formula & case & functional & remark & result \\
\hline
Σ5 (310)[001] symmetric tilt coincidence-site-lattice boundary in CsCl-type RuAl with Mo occupying the Ru site & one segregated atom for every 0.84 nm² of boundary & r²SCAN & not checked against measurements & impurity segregation energy at the most favourable site with respect to a substitutional lattice site in bulk RuAl (negative = exothermic) -1.17 eV \\
Si substituting for Ru at the coincidence interface of RuAl(110) with Si-terminated 3C-SiC(111) & one impurity atom per 1.64 nm², near-coincidence match of 13:20 surface cells, in-plane rotation 16.1°, misfit accommodated by straining SiC 0.8% and -1.3% & RPBE & not checked against measurements; an idealized interface, with no sites tried inside the SiC & impurity segregation energy at the most favourable site with respect to a substitutional lattice site in bulk RuAl (negative = exothermic) -0.78 eV \\
Si substituting for Ru at the metastable form of the coincidence interface of RuAl(110) with O-terminated α-quartz SiO2(0001) & solute occupying an Ru site 0.7 Å from the interface plane, one per 1.26 nm², surface cells matched 10:6, rotated by 0°, SiO2 strained 1.1% and -1% & r²SCAN & not checked against measurements; an idealized interface, with no sites tried inside the SiO2; the partner has distorted; the clean interface may be only metastable; may not be fully relaxed; the host has moments that may be an artifact; the interface was relaxed in a higher electronic state & segregation energy relative to a substitutional site in bulk RuAl (negative = favorable segregation) -2.23 eV \\